Calculated properties

monoclinic BiSb3Se6 (P21/m, no. 11), (100) face, 11.4-Å-thick slab
functional: MS1
theoretical direct band gap: 0.738 eV

hexagonal CuHf3Te2Ti3 (P-62m, no. 189)
functional: r²SCAN+SOC
density of electronic states g(E) within roughly 0.4 eV on either side of the Fermi level: 0.654 states/eV per atom

monoclinic B4Nb3 (C2/m, no. 12), substitutional Cd on the Nb site (Cd_{Nb}) (7-fold site), sublattice concentration 1/15
functional: PBEsol+DMFT
largest lasting magnetic moment of any d shell in the paramagnetic regime: 0.069 μB
maximum equal-time d-shell moment: 1.688 μB

monoclinic Mn2Na3O6Sb (C2/m, no. 12)
functional: r2SCAN meta-GGA
max. atomic spin moment m_s: 4.380 μB

BaSr3Pd4Te4 (C2)
functional: PBE0
theoretical energy band gap: 1.41 eV

cubic Al7Cu (Fm-3m, no. 225), neutral Cu antisite on the Al site (Cu_{Al}) (next to 10 Al and 2 Cu), Al-rich case, periodic cell with 64 atoms
functional: DFT (PBEsol)
formation energy E_f: 0.05 eV

monoclinic As2Ga6PSb3 (Cm, no. 8), neutral P antisite on the Ga site (P_{Ga}) (next to 2 As and 2 Sb), 36 atoms/cell
functional: HSE06 hybrid DFT
remark: doubtful: the k-points may have missed a band edge, or a crossing of bands
theoretical maximum gap around the Fermi energy: 0.350 eV
theoretical energy separation between the highest filled and lowest empty states: 0.350 eV

orthorhombic In3Ru (Pnma, no. 62), (100) face, 3.6-Å-thick slab
functional: HISS
remark: doubtful
density of electronic states g(E) within roughly 0.2 eV on either side of the Fermi level: 0.275 states/eV per atom